Task: estimate the PET-OMat-S (machine-learned potential) result for triclinic As1 Cu1 O4 Pb1 (P-1) (-0.75% (001) biaxial strain).
Answer: total energy per atom referenced to zero strain 0.415 meV per atom and mean biaxial stress (tension positive) -0.532 GPa

Q: What does PET-OMAD-S (machine-learned potential) give for tetragonal Ga2 Se2 Te1 (I4_1md) (uniaxially strained by -3% along [001])?
A: The total energy per atom referenced to zero strain is 2.354 meV per atom and the tension-positive uniaxial stress is -0.908 GPa.

Q: What does r2SCAN give for YScGaN3 (P3m1) (+0.5% uniaxial strain along [1-100])?
A: The total energy per atom referenced to zero strain is 0.185 meV per atom and the tension-positive uniaxial stress is 0.764 GPa.

Task: estimate the PET-OMAD-S (machine-learned potential) result for alpha-quartz SiO2 (P3221) (+6.75% shear strain between [1-100] and [0001]).
Answer: total energy per atom referenced to zero strain 10.23 meV per atom and shearing stress (τ) 3.829 GPa

Q: What does r2SCAN give for rhombohedral Al4 In1 P5 (R3m) ((0001) in-plane biaxial strain of +1%, no out-of-plane cell relaxation)?
A: The total energy per atom referenced to zero strain is 2.761 meV per atom and the mean biaxial stress (tension positive) is 2.030 GPa.

Task: estimate the PBEsol result for cubic cerium(IV) oxide (uniaxially strained by -1.5% along [001]).
Answer: total energy per atom referenced to zero strain 3.044 meV per atom and tension-positive uniaxial stress -4.663 GPa

Q: What does PBEsol give for rhombohedral Al1 B1 N2 (R3m) (uniaxially strained by -1.5% along [0001])?
A: The total energy per atom referenced to zero strain is 3.855 meV per atom and the tension-positive uniaxial stress is -9.992 GPa.

Task: estimate the LDA result for zincblende magnesium selenide (+3% (110) biaxial strain).
Answer: total energy per atom referenced to zero strain 10.94 meV per atom and mean biaxial stress (tension positive) 2.432 GPa

Task: estimate the PET-OMat-S (machine-learned potential) result for trigonal Al1 As3 Ga2 (P3m1) (+3.6% (0001) biaxial strain).
Answer: total energy per atom referenced to zero strain 26.38 meV per atom and mean biaxial stress (tension positive) 4.608 GPa

Task: estimate the LDA result for tetragonal Al4 As3 Ga1 P2 (I-4m2) (uniaxially strained by -0.75% along [110]).
Answer: total energy per atom referenced to zero strain 0.316 meV per atom and tension-positive uniaxial stress -0.619 GPa

Q: What does PBEsol give for rhombohedral Hf1 O3 Sn1 (R3m) (-1.5% (0001) biaxial strain)?
A: The total energy per atom referenced to zero strain is 5.995 meV per atom and the mean biaxial stress (tension positive) is -4.420 GPa.

Q: What does BEEF-vdW give for HgTe (F-43m) (-4.5% biaxial strain in the (001) plane)?
A: The total energy per atom referenced to zero strain is 15.44 meV per atom and the mean biaxial stress (tension positive) is -1.499 GPa.

Task: estimate the MACE-MPA-0 (machine-learned potential) result for monoclinic palladium diphosphide (C2/c) (uniaxially strained by -0.8% along [001]).
Answer: total energy per atom referenced to zero strain 0.936 meV per atom and tension-positive uniaxial stress -2.210 GPa

Task: estimate the r2SCAN result for tetragonal Cu2 Hf1 S4 Zn1 (I-42m) ((001) in-plane biaxial strain of +1.6%, no out-of-plane cell relaxation).
Answer: total energy per atom referenced to zero strain 5.429 meV per atom and mean biaxial stress (tension positive) 2.662 GPa

Task: estimate the LDA result for rhombohedral Ge4 S1 Se4 Sn1 (R3m) (uniaxially strained by -2% along [0001]) (remark: doubtful: it relaxed to a cell whose proportions differ from the given one's by over 8%).
Answer: total energy per atom referenced to zero strain 1.450 meV per atom and tension-positive uniaxial stress -1.065 GPa

Task: estimate the PBEsol result for orthorhombic strontium hafnate (Cmcm) (-1.5% (010) biaxial strain).
Answer: total energy per atom referenced to zero strain 4.872 meV per atom and mean biaxial stress (tension positive) -3.722 GPa

Task: estimate the AM05 result for tetragonal Ag1 Ga1 Mg2 Te4 (I-42m) (uniaxially strained by +3% along [001]).
Answer: total energy per atom referenced to zero strain 2.913 meV per atom and tension-positive uniaxial stress 0.795 GPa

Q: What does r2SCAN give for monoclinic As1 Nb1 P1 (C2/m) ([001]–[010] shear strain: +2.4%)?
A: The total energy per atom referenced to zero strain is 3.280 meV per atom and the shearing stress (τ) is 2.552 GPa.

Task: estimate the rigid-ion Morse (force field) result for monoclinic strontium aluminate (C2) (-0.75% (010) biaxial strain).
Answer: total energy per atom referenced to zero strain 0.528 meV per atom and mean biaxial stress (tension positive) -0.837 GPa

Q: What does r2SCAN+SOC give for Pt5Au (P4/mmm) (-2.4% biaxial strain in the (001) plane) (remark: doubtful)?
A: The total energy per atom referenced to zero strain is 13.74 meV per atom.

Q: What does PET-OMAD-S (machine-learned potential) give for Pd2CuSn4 (R-3m) (+5.4% shear strain between [0001] and [1-100])?
A: The total energy per atom referenced to zero strain is 6.669 meV per atom and the shearing stress (τ) is 1.924 GPa.

Task: estimate the WC result for cubic Ir1 Si1 Ta1 (F-43m) (-0.75% (001) biaxial strain).
Answer: total energy per atom referenced to zero strain 1.830 meV per atom and mean biaxial stress (tension positive) -2.085 GPa

Task: estimate the PBEsol result for orthorhombic sodium metaborate (Cmc2_1) (uniaxially strained by +3% along [010]).
Answer: total energy per atom referenced to zero strain 2.081 meV per atom and tension-positive uniaxial stress 1.810 GPa

Task: estimate the PET-OMat-S (machine-learned potential) result for monoclinic C4 Ca3 Co1 (C2/m) (-0.5% (100) biaxial strain) (remark: doubtful: it relaxed to a cell whose proportions differ from the given one's by over 8%).
Answer: total energy per atom referenced to zero strain 0.169 meV per atom and mean biaxial stress (tension positive) -0.369 GPa

Q: What does r2SCAN+D4 give for cubic Al1 H6 Na1 Sr1 (F-43m) ([001]–[110] shear strain: +4.5%)?
A: The total energy per atom referenced to zero strain is 1.922 meV per atom and the shearing stress (τ) is 1.234 GPa.

Q: What does PET-OMat-S (machine-learned potential) give for orthorhombic As1 Ga1 In4 Sb4 (Imm2) (-2.4% (001) biaxial strain)?
A: The total energy per atom referenced to zero strain is 7.076 meV per atom and the mean biaxial stress (tension positive) is -1.422 GPa.

Q: What does r2SCAN+D3(BJ)-ATM give for NaCl-type strontia (-0.8% (001) biaxial strain)?
A: The total energy per atom referenced to zero strain is 1.502 meV per atom and the mean biaxial stress (tension positive) is -1.805 GPa.

Task: estimate the r2SCAN result for rhombohedral In2 N4 Sc1 Y1 (R-3m) (under uniaxial strain of +1.6% in the [0001] direction, other dimensions fixed).
Answer: total energy per atom referenced to zero strain 3.242 meV per atom and tension-positive uniaxial stress 5.431 GPa

Task: estimate the PBEsol result for tetragonal Cu1 Fr5 O2 Po1 (P4/mmm) (under uniaxial strain of +1.5% in the [110] direction, other dimensions fixed).
Answer: total energy per atom referenced to zero strain 0.720 meV per atom and tension-positive uniaxial stress 0.397 GPa

Task: estimate the LDA result for Al2BAs3 (P3m1) (+0.5% uniaxial strain along [0001]).
Answer: total energy per atom referenced to zero strain 0.243 meV per atom and tension-positive uniaxial stress 0.902 GPa

Task: estimate the PBEsol result for rhombohedral Cl6 Ge1 Na2 Sn1 (R3) (uniaxially strained by -0.5% along [1-100]).
Answer: total energy per atom referenced to zero strain 0.023 meV per atom and tension-positive uniaxial stress -0.054 GPa

Q: What does r2SCAN give for PtS (P42/mmc) (-1% uniaxial strain along [100])?
A: The total energy per atom referenced to zero strain is 0.966 meV per atom and the tension-positive uniaxial stress is -1.655 GPa.